[HSE06 on r2SCAN geometries] InGaZnO4 in the amorphous phase, O atom (bonded to 2 Ga and 1 Zn; 3.84 Å from the defect) at an O vacancy (charge +2; the missing O was bonded to 1 In, 2 Ga and 1 Zn; nearest metals Ga at 2.2 Å, Ga at 2.2 Å, In at 2.3 Å, Zn at 2.7 Å and In at 3.3 Å) (remark: such values missed their lab check; a learned potential made the glass): ¹⁷O NMR quadrupolar coupling parameter C_Q = 5.78 MHz